At the HSE06 (partly with r2SCAN force constants) + T-matrix and Boltzmann transport level, a Fe-on-Al substitution (Fe(Al)) in alpha-aluminum oxide (neutral defect with 5 unpaired electrons, concentration 1 × 10²⁰ cm⁻³) (remark: the same calculation in r2SCAN missed its lab check; leaves out scattering by the defect's spin or reorientation) shows an average inverse relaxation time for phonon-defect scattering at 2 THz (force-constant change ΔK only) of 0.040 ns⁻¹, an average inverse relaxation time for phonon-defect scattering at 3 THz (force-constant change ΔK only) of 0.21 ns⁻¹, an average inverse relaxation time for phonon-defect scattering at 4 THz (force-constant change ΔK only) of 0.74 ns⁻¹, an average inverse relaxation time for phonon-defect scattering at 6 THz (force-constant change ΔK only) of 6.0 ns⁻¹, an average inverse relaxation time for phonon-defect scattering at 8 THz (force-constant change ΔK only) of 28 ns⁻¹ and an average inverse relaxation time for phonon-defect scattering at 12 THz (force-constant change ΔK only) of 38 ns⁻¹. According to G0W0@r2SCAN + r2SCAN+rVV10 relaxation energies, a Ge-on-Se substitution (Ge(Se)) in 2H-tungsten diselenide (P63/mmc) (remark: not converged with the cell's size; not checked against measurements) has an acceptor ionization energy (0/−1) of 0.56 eV and a (−1/−2) CTL above the VBM of 1.20 eV. According to r2SCAN meta-GGA, an O atom (bonded to 2 Ga and 1 Zn; 3.53 Å from the defect) at an O vacancy holding one H (charge -1; as H on metal; the missing O was bonded to 1 In, 1 Ga and 1 Zn; nearest metals Ga at 1.7 Å, In at 2.1 Å, Zn at 2.5 Å, Ga at 2.9 Å and Ga at 3.1 Å) in amorphous mixed oxide of indium, gallium and zinc in the atomic proportions 1:2:1 (remark: not checked against measurements; a learned potential made the glass; it may ionize in a larger cell; metals trap two of the electrons, and in HSE06 such forms are almost never as stable as charge +1; without the cell's charged background, about 0.2 eV higher per unit of positive charge; with the core hole its sign may differ) has an initial-state chemical shift of the O 1s binding energy from its mean in the defect-free film of 0.09 eV and an initial-state O 1s core-level shift (CLS) from the same atom's binding energy in the pristine structure of -0.07 eV. According to r2SCAN+rVV10//rev-vdW-DF2, Al(CH3)3 adsorbed on Al/Ni-terminated NiAl(110) precovered with 1.2 iPr-amd per nm² (1.64 nm² cell, iPr-amd: N,N'-diisopropylacetamidinate) (remark: the same calculation in rev-vdW-DF2 missed its lab check on clean surfaces; the clean surface's cell may differ in width) has a ΔΔE_ads vs. clean surface (positive = weaker binding) of 0.33 eV. At the scalar-relativistic r2SCAN level, an isolated pair of neutral H and Ti atoms (lowest electronic state found, spin-unrestricted) shows an expectation value of the total spin-squared operator S² at r = 0.25 Å of 3.76, an expectation value of the total spin-squared operator S² at r = 0.3 Å of 3.76, an expectation value of the total spin-squared operator S² at r = 0.35 Å of 3.76, an expectation value of the total spin-squared operator S² at r = 0.4 Å of 3.76, an expectation value of the total spin-squared operator S² at r = 0.45 Å of 3.76 and an expectation value of the total spin-squared operator S² at r = 0.5 Å of 3.76. At the scalar-relativistic CCSD(T) level, an isolated neutral Cu–Ba atom pair (unrestricted formalism, lowest electronic state obtained) (remark: unlike r2SCAN's) shows a Nα − Nβ at R = 0.45 Å of 5 and a Nα − Nβ at R = 0.7 Å of 1. At the RPBE ΔSCF on r2SCAN+rVV10 geometries level, an S atom (bonded to 2 C, and to Rh of the surface) of intact adsorbed thiophene on bare Rh(111) slab (1.01 nm⁻² coverage) (remark: not checked against measurements; at best metastable, as a reacted form is lower) shows a core-level S 2p3/2 binding-energy shift (relative to S bonded to 2 C in gaseous thiophene, after adding the adsorbate-free surface's work function) of -1.22 eV. At the GGA-PBEsol level, polar orthorhombic (Pca21) HfO2 with Sc on 6.25% of the cation sites and Nb on 6.25% of the cation sites (fully relaxed, one Hf28Sc2Nb2O64 special quasirandom structure (SQS), single-domain, x_1 along the long axis and x_3 along P, with P referenced to fluorite) (remark: not checked against measurements) shows a piezoelectric tensor component d33 of -1.9 pm/V, a piezoelectric tensor component d31 of -3.2 pm/V, a piezoelectric tensor component d32 of -1.9 pm/V, a piezoelectric tensor component d15 of -3.1 pm/V, a piezoelectric tensor component d24 of 8.0 pm/V and a d33,f piezo coefficient of a clamped thin film (c-axis direction) of -3.47 pm/V.